First-principles data

Cr2ReMoO12 (Pm)
functional: PBE
remark: doubtful: it includes the strain energy of another functional's geometry
energy of mixing from CrMoO6 and CrReO6 in the P21/m structure: -2.386 meV/atom